Computed values

[MS1] orthorhombic Sc5Si2Te in Fmmm, neutral Si-on-Te antisite defect, 32-atom simulation cell: electronic density of states near the Fermi level (within about 0.4 eV) = 1.100 states/eV per atom
[optB88-vdW] Ba3GaO5 in I4/mcm, neutral Ba vacancy (8-fold site), 36-atom cell: electronic density of states near the Fermi level (within about 0.4 eV) = 1.199 states/eV per atom
[TM] TaCoSi in Pnma, neutral Co-on-Ta antisite, 24-atom cell: electronic density of states near the Fermi level (within about 0.4 eV) = 0.560 states/eV per atom, spin polarisation in the vicinity of the Fermi level = 1.46 %, total spin moment per cell = 2.319 μB, largest atomic spin magnetic moment = 1.362 μB
[HSE12] rhombohedral La2Rh3Ge in R-3m, neutral vacancy on the La sublattice, 24-atom simulation cell: electronic density of states near the Fermi level (within about 0.4 eV) = 0.382 states/eV per atom
[HSE12s] Y2Cr2CSi2 in C2/m, neutral Si vacancy, 28-atom cell: electronic density of states near the Fermi level (within about 0.4 eV) = 0.375 states/eV per atom
[r2SCAN-L] tetragonal LaIr2Ga2 in I4/mmm, neutral vacancy on the Ga sublattice, 25-atom simulation cell: electronic density of states near the Fermi level (within about 0.4 eV) = 0.528 states/eV per atom
[PBEsol] trigonal MnFe5Ge3 in P-31m, Ti substituting for Mn (8-fold site), 1 out of 4 (remark: doubtful): electronic density of states near the Fermi level (within about 0.4 eV) = 0.862 states/eV per atom, spin polarisation in the vicinity of the Fermi level = 4.49 %, total spin moment per cell = 25.81 μB, largest atomic spin magnetic moment = 2.637 μB
[PBEsol] monoclinic SrAg2 in C2/c: electronic density of states near the Fermi level (within about 0.4 eV) = 0.390 states/eV per atom
[optB88-vdW] 4Hc-TaSe2, Cd substituting for Ta (site 1 of 2), 1 out of 12: electronic density of states near the Fermi level (within about 0.4 eV) = 0.640 states/eV per atom
[HSE06] La4IrPdTe2 in P2/m, neutral Te-on-Ir antisite, 32-atom cell: electronic density of states near the Fermi level (within about 0.4 eV) = 0.531 states/eV per atom
[BEEF-vdW] D019 MoCo3: electronic density of states near the Fermi level (within about 0.4 eV) = 0.889 states/eV per atom, spin polarisation in the vicinity of the Fermi level = -3.39 %, largest atomic spin magnetic moment = 0.392 μB
[HISS] CsCl-type RuSi: electronic density of states near the Fermi level (within about 0.4 eV) = 0.101 states/eV per atom
[HISS] trigonal Zr4Sn2CN in P-3m1, neutral Sn-on-Zr antisite defect (next to 3 C), 32-atom simulation cell: electronic density of states near the Fermi level (within about 0.4 eV) = 0.332 states/eV per atom
[BEEF-vdW] tetragonal Zr2PtSi2 in P4/mbm, Cu substituting for Pt, 1 out of 6: electronic density of states near the Fermi level (within about 0.4 eV) = 0.443 states/eV per atom
[optPBE-vdW] tetragonal PtPdNi6 in P4/mmm, Co substituting for Pd, 1 out of 4: electronic density of states near the Fermi level (within about 0.4 eV) = 1.506 states/eV per atom, spin polarisation in the vicinity of the Fermi level = -54.94 %, total spin moment per cell = 19.23 μB, largest atomic spin magnetic moment = 1.821 μB
[LDA] rhombohedral VMoMnFeAl in R3m, neutral vacancy on the Mn sublattice, 35-atom simulation cell: electronic density of states near the Fermi level (within about 0.4 eV) = 0.738 states/eV per atom
[LDA] tetragonal PdNiZn5 in P4/mmm: electronic density of states near the Fermi level (within about 0.4 eV) = 0.354 states/eV per atom
[r2SCAN] hexagonal SrRhAs in P63/mmc, Ba substituting for Sr, 1 out of 8: electronic density of states near the Fermi level (within about 0.4 eV) = 0.769 states/eV per atom
[PBEsol] Cr2ZnC in P63/mmc, neutral Zn vacancy, 32-atom cell: electronic density of states near the Fermi level (within about 0.4 eV) = 0.883 states/eV per atom, spin polarisation in the vicinity of the Fermi level = 3.07 %
[r2SCAN] tetragonal Zr2Pd9Al in P4/mmm, Ta substituting for Zr, 1 out of 4: electronic density of states near the Fermi level (within about 0.4 eV) = 0.147 states/eV per atom
[vdW-DF2] orthorhombic Y5Ni2Bi in Fmmm, neutral vacancy on the Bi sublattice, 32-atom simulation cell: electronic density of states near the Fermi level (within about 0.4 eV) = 1.106 states/eV per atom
[LDA] tetragonal LaTi2O6 in I-42m: electronic density of states near the Fermi level (within about 0.4 eV) = 0.510 states/eV per atom
[r2SCAN] IrCuB in Fdd2, neutral Ir-on-B antisite, 24-atom cell: electronic density of states near the Fermi level (within about 0.4 eV) = 0.395 states/eV per atom
[HSE06] CoRh7Al8 in Fd-3m, far pair: electronic density of states near the Fermi level (within about 0.4 eV) = 0.200 states/eV per atom
[PBEsol] trigonal CaCu6Sb4 in P3: electronic density of states near the Fermi level (within about 0.4 eV) = 0.371 states/eV per atom
[rMS-RPBEl] TaWS2Se2, Sb substituting for Se (next to 1 Ta and 2 W) in a sheet, 1 in 12: electronic density of states near the Fermi level (within about 0.4 eV) = 0.419 states/eV per atom
[GAM] triclinic HfTi2VSi8 in P1, neutral vanadium-on-Si antisite defect (next to 2 Hf, 2 Si, 2 Ti and 2 V), 36-atom simulation cell: electronic density of states near the Fermi level (within about 0.4 eV) = 0.445 states/eV per atom
[HSE06] rhombohedral SrMgPdZn in R3m: electronic density of states near the Fermi level (within about 0.4 eV) = 0.420 states/eV per atom
[HSE06] rhombohedral PdNi3GeSi3 in R3, neutral vacancy on the Ni sublattice, 32-atom simulation cell (remark: doubtful: the average over energy may be far from the value at the Fermi level itself, and can even change the other way): electronic density of states near the Fermi level (within about 0.4 eV) = 0.272 states/eV per atom
[HSE06+D3(BJ)] trigonal Ta2WMoSe8 in P3m1, vanadium substituting for Ta (site 2 of 2), 1 out of 6 (remark: doubtful: the cells may be in different spin or electronic states, so their differences needn't come from the stated change): electronic density of states near the Fermi level (within about 0.4 eV) = 0.098 states/eV per atom, spin polarisation in the vicinity of the Fermi level = -38.71 %, total spin moment per cell = 5.675 μB
[TM] orthorhombic TiHfCN in Pmm2: electronic density of states near the Fermi level (within about 0.4 eV) = 0.279 states/eV per atom
[BEEF-vdW] monoclinic Ag7Cu2 in C2/m, neutral vacancy on the Ag sublattice (site 3 of 4), 36-atom simulation cell: electronic density of states near the Fermi level (within about 0.4 eV) = 0.284 states/eV per atom